DFT results

In1 Li2 Mg1 (space group I4/mmm)
functional: DFT (PBE)
lattice parameter a: 4.750 Å
c lattice constant: 6.712 Å
crystal density: 3.355 g/cm^3
mean nearest-neighbor separation: 2.908 Å
average distance from Li to its 8 nearest neighbors: 2.908 Å

ordered Ag3CrO4Br0.5Cl0.5 (space group P4mm)
functional: DFT-LDA
electron effective mass m*: 1.74 m0

Ge1 N4 Si2 (space group Imma), neutral N vacancy (VN) (next to 2 Ge and 2 Si), 28 atoms per supercell, pure elements as reference
functional: SevenNet-0 (machine-learned potential)
formation energy E_f: 3.2 eV

Pt2Ni6GeSi3 (space group Pm), neutral Pt vacancy (next to 7 Ni, 1 Pt and 5 Si), 24-atom cell, from the pure elements
functional: MACE-MPA-0 (machine-learned potential)
formation energy E_f: 1.3 eV

Rb4Ca3CdCl12 (space group Im-3m)
functional: DFT-LDA
remark: doubtful: the cell and its end members may not have kept one structure
excess enthalpy over a mechanical mixture of Pm-3m RbCaCl3 and Pm-3m RbCdCl3: 1.133 meV atom⁻¹

Au1 Pd1 Sn2 (space group P-3m1), (11-20) face, film thickness 8.5 Å
functional: DFT (PBE)
electron work function: 4.4 eV

hexagonal La2O3 (space group P-3m1), (0001) surface, 12.1 Å film
functional: DFT (PBEsol)
conduction band minimum below the vacuum level: 1.5 eV
expt.: La2O3 (P-3m1): electron affinity 1.9 eV

Lu1 Si1 Ti1 (space group P4/nmm)
functional: r2SCAN meta-GGA
average DOS within approximately ±0.4 eV of the Fermi level: 0.800 states/eV per atom